crystal & system & theory & remark & result \\
\hline
CH$_{3}$CH(CH$_{3}$)OH* → CH$_{3}$CH(CH$_{3}$)O* + H* on Ir(111) precovered with 11.6 F/nm² & simulation cell of 1.03 nm² in the surface plane & harmonic transition-state theory on r2SCAN+rVV10//rev-vdW-DF2 & the same calculation in rev-vdW-DF2 missed its lab check on clean surfaces' barriers; any barrier to entering the layer is left out; may be too fast, as any rise to the separated fragments isn't counted & log10 of the reaction probability per collision from the gas (300 °C, if the layer doesn't block it) 0.0 \\
O$_{2}$_ad → 2 O_ad on Rh(111) with a preadsorbed O layer of 9.9 atoms nm⁻² & simulation cell of 1.01 nm² in the surface plane & harmonic transition-state theory on optB88-vdW//rev-vdW-DF2 & the same calculation in rev-vdW-DF2 missed its lab check on clean surfaces' barriers; the layer rearranges into a higher form than its reference, and a lower one may exist; the search may have missed a lower arrangement of the layer; any barrier to entering the layer is left out & log10 of the reaction probability per collision from the gas (300 °C, if the layer doesn't block it) -5.6 \\
Si$_{2}$H$_{6}$* → 2 SiH$_{3}$* on O-precovered Mo(110) (8.0 O/nm²) & simulation cell of 1.12 nm² in the surface plane & harmonic transition-state theory on rev-vdW-DF2 & this method missed its lab check on clean surfaces' barriers; the layer rearranges into a higher form than its reference, and a lower one may exist & log10 of the reaction probability per collision from the gas (300 °C, if the layer doesn't block it) 0.0 \\
reaction Ru(EtCp)(dmpd)* → Ru(CH3C(CH)CHC(CH2)CH3)(EtCp)* + H* on Ru(0001) precovered with 0.6 (EtCp) per nm² & 1.59 nm² cell, dmpd: 2,4-dimethylpentadienyl & harmonic transition-state theory on rev-vdW-DF2 & this method missed its lab check on clean surfaces' barriers; any barrier to entering the layer is left out; may be too fast, as any rise to the separated fragments isn't counted & log10 of the reaction probability per collision from the gas (300 °C, if the layer doesn't block it) 0.0 \\
surface reaction SiH$_{3}$Br_ad → SiH$_{3}$_ad + Br_ad on Si-precovered, Si-terminated C54-TiSi$_{2}$(111) (17.6 Si_ad nm⁻²) & simulation cell of 1.36 nm² in the surface plane & harmonic transition-state theory on RPBE//rev-vdW-DF2 & the layer has a lower arrangement that the search missed; the surface itself rearranges; counts from the reactant's rearranged layer; the search may have missed a lower arrangement of the layer & log10 of the reaction probability per collision from the gas (300 °C) -10.8 \\
AlH$_{2}$I(a) → AlHI(a) + H(a) on RhAl(110)-Al/Rh & - & harmonic transition-state theory on r2SCAN+rVV10//rev-vdW-DF2 & the same calculation in rev-vdW-DF2 missed its lab check on barriers & log10 of the reaction probability per collision from the gas (300 °C) 0.0 \\
reaction Cu(hfac)(vtms)* → Cu(vtms)* + hfac* on Al-terminated θ-CuAl2(001) precovered with 5.5 CH3 per nm² & 1.83 nm² cell, hfac: hexafluoroacetylacetonate, vtms: vinyltrimethylsilane, SiC5H12 & harmonic transition-state theory on r2SCAN+rVV10//rev-vdW-DF2 & the same calculation in rev-vdW-DF2 missed its lab check on clean surfaces' barriers; the surface itself rearranges; the layer rearranges into a higher form than its reference, and a lower one may exist; may be too fast, as any rise to the separated fragments isn't counted & log10 of the reaction probability per collision from the gas (300 °C, if the layer doesn't block it) 0.0 \\
SiFI3(ads) → SiFI2(ads) + I(ads) on Si-terminated tetragonal WSi2(112) & - & harmonic transition-state theory on RPBE//rev-vdW-DF2 & the saddle is mainly another motion than the bond's breaking & log10 of the reaction probability per collision from the gas (300 °C) -10.9 \\